DFT results

The (010) surface of Zn4S3Se [Cm] (7.7 Å film) was studied in DFT (LDA) (remark: doubtful: it includes the strain energy of another functional's geometry), where its surface formation energy equals 0.55 J m⁻².
Mg8Si3Ge [Pm-3m] was studied in DFT (LDA), where its volume equals 20.9 Å³/atom.